Computed values

Calculations on lead(IV) chloride (I-43m) with DFT-PBE yield a net moment of 0.0 μB per atom. Calculations on Co2GaGe2 (P3m1) with DFT (r2SCAN) yield a net moment of 0.0 μB per atom. With DFT (r2SCAN), we obtain for cubic perovskite TlNiF3 (Pm-3m) a net moment of 0.0 μB per atom. As measured, TlNiF3 (6H, P63/mmc) has a saturation moment per atom of 0.084 μB (77 K). With r²SCAN+U, we obtain for MgCoMnF6 (Cmm2) a net moment of 0.0 μB per atom. With r²SCAN+rVV10, we obtain for LiCu3Se3 (Pmmn) a net moment of 0.0 μB per atom. With DFT (r2SCAN), we obtain for NaY(CN2)2 (C2/m) a net moment of 0.0 μB per atom. With r²SCAN+D4, we obtain for MoO3·2H2O (Cm) a net moment of 0.0 μB per atom. With DFT (r2SCAN), we obtain for Cs2TaO2N (Cmcm) a net moment of 0.0 μB per atom. Calculations on Ra2ZrTiO6 (R3m) with r²SCANh yield a net moment of 0.0 μB per atom. With DFT (r2SCAN), we obtain for cesium indium pyrophosphate (P312) a net moment of 0.0 μB per atom. Calculations on ScPaF8 (P-42c) with r²SCAN+rVV10 yield a net moment of 0.0 μB per atom. Calculations on Lu4N2S3 (C2/m) with DFT (r2SCAN) yield a net moment of 0.0 μB per atom. Calculations on AgBS3 (Pna21) with DFT (r2SCAN) yield a net moment of 0.0 μB per atom. With r²SCAN+rVV10, we obtain for KSn2I5 (I4/mcm) a net moment of 0.0 μB per atom. Calculations on CaPt4Pb2 (I4/mcm) with DFT (r2SCAN) yield a net moment of 0.0 μB per atom. With DFT-PBE, we obtain for Zr2Ta3B3N2 (Cmcm) a net moment of 0.0 μB per atom.